## cubic HfO₇V₂ (#205), point defect Lu_Hf, 1 out of 4
GGA-PBEsol results
net spin magnetization integrated over the cell: 1 Bohr magnetons
largest on-site spin moment: 0.053 Bohr magnetons

## ordered Sc₀.₁₂₅Ga₀.₁₂₅Al₀.₇₅N (#6), neutral point defect V_Al (site 1 of 6), 32 atoms per supercell
r2SCAN meta-GGA results
remark: doubtful: the cell, or its vacuum, may be too small for this result
net spin magnetization integrated over the cell: 1 Bohr magnetons
largest on-site spin moment: 0.574 Bohr magnetons

## Ba₂Cu₂S₅Th (#12), point defect Mn_Cu, 1 out of 6
r2SCAN meta-GGA results
net spin magnetization integrated over the cell: 4 Bohr magnetons
largest on-site spin moment: 3.959 Bohr magnetons

## Ge₃O₈Ti (#10), neutral point defect V_Ge (site 1 of 2), 48 atoms per supercell
SCAN results
remark: doubtful: the moment doesn't fit the electron count, so bands are partly filled on this k-mesh
net spin magnetization integrated over the cell: 3.568 Bohr magnetons
largest on-site spin moment: 0.691 Bohr magnetons